Simulation summary

With HISS+SOC, we obtain for the Cd-Au-Sn compound CdAu$_2$Sn (Fm-3m, no. 225) a D(E) averaged from about 0.2 eV below to about 0.2 eV above E$_F$ of 0.392 states/eV per atom and an average v$_F$ of 11.47 10⁵ m/s.

With LDA, we obtain for cobalt carbodiimide (P6$_3$/mmc, no. 194) (-3% equibiaxial strain in (0001)) (remark: without LO-TO splitting) a highest Γ-point phonon frequency of 1963 cm-1.

Calculations on Ge1 N1 Zn3 (Pm-3m, no. 221) with PBEsol (remark: without LO-TO splitting) yield a highest Γ-point phonon frequency of 402 cm-1.

With r²SCAN+SOC, we obtain for Au2CuAl (Cmmm) an E$_f$ of -0.3 eV per atom.

Calculations on CsPbBr3 (Cmcm) (+1.2% biaxial strain in the (010) plane) with r²SCAN yield a calculated direct band gap of 3.196 eV.

With PBEsol, we obtain for Al1 Ga2 N2 Sb1 (Cm, no. 8) a lattice constant a of 12.52 angstrom, a b-axis lattice constant of 3.164 angstrom, a cell parameter along the c axis of 5.023 angstrom, a mass per unit volume of 5.715 g cm⁻³, a mean distance to the closest neighbouring atom of 2.075 angstrom and a conventional unit cell angle β of 112.6 °.

Calculations on titanium cobalt silicide (Ti$_2$CoSi) (F-43m, no. 216) (lattice parameters set to Ti$_2$CoGa values) with PBEsol+SOC yield a D(E) averaged from about 0.2 eV below to about 0.2 eV above E$_F$ of 0.365 states/eV per atom, a largest single-site spin moment (m$_{max}$) of 1.366 Bohr magnetons and a largest absolute orbital contribution to an atom's magnetic moment of 0.004 Bohr magnetons.

With HSE06, we obtain for Ag2 Al2 S1 Se2 Te1 (P1, no. 1) a calculated direct band gap of 2.330 eV.

With MACE-MPA-0 (machine-learned potential), we obtain for BaNbNiAs2 (I-4m2) (remark: without LO-TO splitting) a highest Γ-point phonon frequency of 220 cm-1.

With r²SCAN, we obtain for lithium yttrium lutetium arsenide (Li$_6$YLuAs$_4$) (C2/m, no. 12) (+2% equibiaxial strain in (100)) a V/N of 18 Å^3/atom.

With PBEsol, we obtain for Al2 B3 N5 (I-4m2, no. 119) (under biaxial strain of +2% in the (100) plane, other dimensions fixed) a strain energy of 13.71 meV atom⁻¹ and a mean in-plane normal stress in the tension-positive convention of 14.28 GPa.

With HSE06, we obtain for lithium hexafluorogermanate (P-31m, no. 162) a calculated direct band gap of 8.935 eV.

With r²SCAN+D3(BJ), we obtain for B19 NbPt (under uniaxial strain of -0.8% in the [001] direction) a V/N of 16 Å^3/atom.

With PET-MAD-S 1.6 (machine-learned potential), we obtain for barium silver copper silicide (BaAgCuSi) (R3m, no. 160) a lowest q = 0 optical phonon frequency ν$_{opt}$ (minus sign if imaginary) of 73.27 cm-1.

With PBEsol, we obtain for Mg4 S2 Se1 Te1 (Cm, no. 8) a V/N of 26 Å^3/atom.

Calculations on CdSiBi2 (I-42d) (+1% uniaxial strain along [100]) with r²SCAN yield a lowest q = 0 optical phonon frequency ν$_{opt}$ (minus sign if imaginary) of 17.07 cm-1.

Calculations on the Ni-Mn-Cu compound Ni$_2$MnCu (C2/c, no. 15) with r²SCAN+rVV10 (remark: not the ground state) yield a magnetization M of 1.2 Bohr magnetons per atom.

Calculations on mercury lead fluoride (HgPbF$_6$) (R-3, no. 148) with PBE0 (remark: doubtful: it relaxed to a cell whose proportions differ from the given one's by over 8%) yield a calculated band gap of 3.7 eV.

With r²SCAN, we obtain for gallium aluminum indium antimonide (Ga$_2$AlIn$_2$Sb$_5$) (R3m, no. 160) a mass per unit volume of 5.301 g cm⁻³, a mean distance to the closest neighbouring atom of 2.705 angstrom, a lattice constant a of 4.460 angstrom, a cell parameter along the c axis of 54.81 angstrom and an In-site bond length averaged over the 4 nearest neighbours of 2.792 angstrom.

With PBEsol, we obtain for aluminum selenide (Al$_2$Se$_5$) (I4/m, no. 87) a lowest q = 0 optical phonon frequency ν$_{opt}$ (minus sign if imaginary) of 99.00 cm-1, a one-third of the trace of the high-frequency dielectric tensor of 10.24, a coefficient of linear expansion at 300 K averaged over the three principal axes of 10.90 ppm/K, an α$_{⊥c}$(300 K) of 11.45 ppm/K, a CTE ∥ c at 300 K of 9.826 ppm/K and a Grüneisen parameter at 300 K of 0.509.

Calculations on In5NP3As (Imm2) (-1% uniaxial strain along [100]) with r²SCAN+D3(BJ) yield a calculated band gap of 0.2 eV.

Calculations on magnesium mercury sulfide (MgHgS$_2$) (R-3m, no. 166) with SCAN+rVV10 (remark: doubtful) yield an electron band mass of 0.40 m_e.

With HSE06, we obtain for Hf4NbMo (Cmmm) a V/N of 21 Å^3/atom.

With r²SCAN, we obtain for Fr3CsAt4 (Im-3m) a calculated band gap of 3.2 eV.